Compound; Space group; Case; Method; Result
MoNb₇N₈; Pmm2, orthorhombic; -; DFT-PBE; maximum distance from N to its first-shell neighbors 2.233 Å
Al₃GaIn₂N₆; Cm, monoclinic; -2.25% equibiaxial strain in (001); DFT-PBEsol; "maximum distance from N to its first-shell neighbors 2.150 Å; perpendicular strain ε⊥ along the (001) normal 1.888 %"
WMoN2; Pmm2; -3% biaxial strain in the (100) plane; DFT-PBE; "maximum distance from N to its first-shell neighbors 2.174 Å; perpendicular strain ε⊥ along the (100) normal 2.320 %"
Al₄InScN₆; Cm, monoclinic; +1.5% equibiaxial strain in (001); DFT-PBE; "maximum distance from N to its first-shell neighbors 2.229 Å; perpendicular strain ε⊥ along the (001) normal -1.207 %"